Computed values

Within HISS, the tetragonal Au6 Ni1 Pd1 (100) surface (I4/mmm, #139) (6.0 Å thin film) (remark: doubtful) is found to have an E_vac − EF of 5.03 eV.

Within HSE06, the tetragonal Ti1 V1 W1 (100) surface (P4/nmm, #129) (7.7 Å thin film) is found to have an E_vac − EF of 3.63 eV.